Calculated properties

Q: What does GGA-PBEsol give for In₂AsBi (I-42d, tetragonal)?
A: The bulk elastic modulus is 44 GPa.

Q: What does PET-OMAD-S (machine-learned potential) give for Al₂SiS (I-42d, tetragonal)?
A: The bulk elastic modulus is 66 GPa.

Q: What does PET-OMat-S (machine-learned potential) give for Y2Ga2AlN5 (R3m)?
A: The bulk elastic modulus is 128 GPa.

Q: What does PET-OMat-S (machine-learned potential) give for Pt2NiZn (Cmmm)?
A: The bulk elastic modulus is 192 GPa.